At the PET-OMat-S (machine-learned potential) level, VNi3Se4 (space group #111) shows a G_H of 10.51 GPa, a Young's modulus (Voigt–Reuss–Hill average) of 29.03 GPa, a second-order elastic constant C11 of 54.05 GPa, a second-order elastic constant C12 of 31.77 GPa, a second-order elastic constant C13 of 27.62 GPa and a second-order elastic constant C33 of 89.03 GPa.
According to PBEsol+DMFT, beta-Mn2V2O7 (space group C2/m) has a largest persistent d-electron local moment in the paramagnet of 4.816 Bohr magnetons and a max. instantaneous d moment of 4.836 Bohr magnetons.
At the rVV10 level, MoSe3 (space group #63) shows a mean atomic volume of 25 Å^3/atom.
At the r2SCAN meta-GGA level, Cs2InCrCl6 (space group #225) (on the lattice of Cs2InCrBr6) shows a maximum local spin moment of 2.889 Bohr magnetons.
At the DFT-LDA level, MgPd5Zn2 (space group #139) (remark: doubtful: it includes the strain energy of another functional's geometry) shows a formation energy per atom of -0.6 eV per atom.
According to HSE06 hybrid DFT, BiPO4 (space group #88) has a density ρ of 7.187 g/cm³, an average distance from each atom to its closest neighbor of 1.690 Å, an a-axis length of 4.902 Å, a unit-cell parameter c of 11.69 Å and an average of the 4 shortest interatomic distances from the P site of 1.542 Å. When BiPO4 (P21/m) is measured, the density is 6.323 g/cm³.
According to r2SCAN meta-GGA, ordered PbGe0.4Sn0.6 (space group #44) has an electronic DOS in a window of about ±0.2 eV centered on the Fermi energy of 0.191 states/eV per atom.
According to DFT (PBEsol), SnSi2 (space group #74) has a formation energy per atom of 0.3 eV per atom.